When LiHSe (space group R3m) is calculated with RPA@r²SCAN (remark: doubtful: it includes the strain energy of another functional's geometry), the energy of formation is -0.7 eV per atom. We ran WC on GaPt$_2$Ca$_2$ (space group Immm, orthorhombic) (remark: doubtful: it includes the strain energy of another functional's geometry) and found that its energy of formation is -1.0 eV per atom. When Ag$_2$Sc$_2$Ba$_2$SeS$_5$ (space group Cm, monoclinic) is calculated with MACE-MPA-0 (machine-learned potential), the energy of formation is -1.5 eV per atom. When Sn$_4$CuAg (space group P4/mmm, tetragonal) is calculated with r²SCAN+D3(BJ), the energy of formation is 0.1 eV per atom. We ran r2SCAN on Zn$_2$TaTi$_3$ (space group P$\bar{3}$m1, trigonal) and found that its energy of formation is -0.1 eV per atom. We ran LDA on AgAlSiTe2Se2 (space group C2) and found that its energy of formation is -0.3 eV per atom. When Al$_3$CoNb$_3$Ge$_2$ (space group P$\bar{6}$2m, hexagonal) is calculated with WC, the energy of formation is -0.4 eV per atom. We ran MACE-MPA-0 (machine-learned potential) on MgZnGe2As4 (space group I-4) and found that its energy of formation is -0.2 eV per atom. When W$_2$Nb$_3$ (space group I4/mmm, tetragonal) is calculated with HSE06, the energy of formation is 0.0 eV per atom. When Pd$_{10}$TaHf (space group C2/m, monoclinic) is calculated with r2SCAN, the energy of formation is -0.5 eV per atom. We ran r2SCAN on HfRuNiZn (space group Pmmm) and found that its energy of formation is -0.5 eV per atom. When Zn$_2$Hg$_4$SeTe$_5$ (space group Cm, monoclinic) is calculated with LDA (remark: doubtful: it includes the strain energy of another functional's geometry), the energy of formation is -0.1 eV per atom. We ran PBEsol on Sn$_2$BiNaO$_6$ (space group Imm2, orthorhombic) and found that its energy of formation is -1.6 eV per atom. When Ge9Si (space group I-4) is calculated with r2SCAN, the energy of formation is 0.0 eV per atom. When Zn$_2$RhY$_3$ (space group P4/mmm, tetragonal) is calculated with PBEsol, the energy of formation is -0.5 eV per atom. When CuPdLa$_2$Ge$_2$ (space group P$\bar{6}$m2, hexagonal) is calculated with PBEsol, the energy of formation is -0.8 eV per atom.